* Al₂NP (space group P3m1, trigonal), Hg_Al (3-fold site), 1 in 18: LDA substitution energy 1.94 eV